formula, symmetry, functional, result, measured
monoclinic calcium tungstate, No. 13, r²SCAN+U, crystallographic density Dx 6.24 g/cc; energy relative to competing phases 26 meV per atom, "CaWO4 (tetragonal, I41/a): density = 6.12 g/cm³ (293 K, X-ray density)"
Rb2SiS3, C2/m, r²SCAN, crystallographic density Dx 2.72 g/cc; energy relative to competing phases -39 meV per atom; cohesive energy (E_coh) 3.81 eV/atom, -
trigonal AlGeSe3, No. 162, r²SCAN+rVV10, crystallographic density Dx 4.75 g/cc; energy relative to competing phases 10 meV per atom; cohesive energy (E_coh) 3.80 eV/atom, -
monoclinic BiCaLaO6Sr, No. 7, r²SCAN, crystallographic density Dx 6.37 g/cc; energy relative to competing phases -24 meV per atom; cohesive energy (E_coh) 5.34 eV/atom, -